First-principles data

crystal	space group	system	experiment	theory	result
RuIr	P4/nmm	2 + 2 superlattice	-	PBE+SOC	mean density of states in a window of roughly ±0.4 eV centred on E$_{F}$ 0.983 states/eV per atom
cubic BaTiO3	Pm-3m	-	BaTiO3 (phase not stated): electron mass = 10 m_e (smallest effective mass, slightly oxygen-deficient)	revPBE	effective mass of electrons 0.59 m_e